Simulation summary

Q: What does r2SCAN give for rhombohedral Ce3LaNa4S8 (R-3m)?
A: The ab-plane effective electron mass is 10 m₀ and the electron effective mass along c is 10 m₀.